First-principles data

r2SCAN+rVV10 gives an S atom (in Cl2S, which has no bond to the surface; bonded to 2 Cl) of reacted SOCl2 (split into Cl2S (with no bond to the surface) and O (on Si)) on Si(100)-(2×1) with the dangling bond of every dimer atom saturated by one Cl (θ = 0.85 nm⁻²) (remark: other products may be lower) a length of the S–Cl bond of 2.02 Å and a height relative to the topmost heavy atom of the surface before adsorption of 1.9 Å.